First-principles data

| formula | space group | case | observed | method | remark | result |
|---|---|---|---|---|---|---|
| magnesium gallate | R3m | neutral magnesium vacancy (4-fold site), 28-atom cell | - | PBE | - | total spin magnetic moment of the cell 2 Bohr magnetons; largest local spin magnetic moment μ_spin 0.550 Bohr magnetons |
| chalcopyrite silver thiogallate | - | germanium-on-gallium substitution, 1 in 8 | undoped AgGaS2 (chalcopyrite, I-42d): band gap = 2.63 eV (direct) | mBJ | - | computed largest energy gap near the Fermi level 1.124 eV; computed HOMO-LUMO gap 0.000 eV |
| (001)-oriented ScBN2 surface | C2/m | 9.8 Å film | - | PBEsol | - | workfunction 4.45 eV |
| NaSi2 | P4132 | neutral sodium vacancy, 24-atom cell, Na-rich | - | LDA | doubtful: it includes the strain energy of another functional's geometry | energy of formation 1.98 eV |
| WMo3Se8 | P-6m2 | scandium-on-molybdenum substitution (site 2 of 2), 1 in 9 | - | PBE+D3(BJ) | doubtful | total spin magnetic moment of the cell 0.199 Bohr magnetons; largest local spin magnetic moment μ_spin 0.048 Bohr magnetons |
| ScAlN2 | R-3m | neutral oxygen interstitial defect, 28-atom cell | - | PBEsol | - | maximum change in position of a host atom 0.455 Å |
| (010)-oriented Fe2SbAsS2 surface | Pc | 17.4 Å film | - | PBE | doubtful | valence band maximum below the vacuum level 4.75 eV |
| In2Ga3AlP6 | Pm | - | - | optB88-vdW | - | hole effective mass (harmonic mean over directions) 0.200 m₀ |
| MoSiC2 | P-4m2 | niobium-on-molybdenum substitution, 1 in 8 | - | PBEsol | - | substitution energy E_sub -0.73 eV |
| PbSnSeTe | R3m | neutral Pb vacancy, 28-atom cell, from the pure elements | - | PBE | - | energy of formation 1.48 eV |
| hexagonal zinc telluride | P63mc | gallium-on-zinc substitution, 1 in 18 | - | PBEsol | doubtful | total spin magnetic moment of the cell 0.242 Bohr magnetons; largest local spin magnetic moment μ_spin 0.050 Bohr magnetons |
| α-zirconium nitride iodide | - | nanosheet, 2 layers | - | LDA | - | cleaving energy 0.22 J/m2 |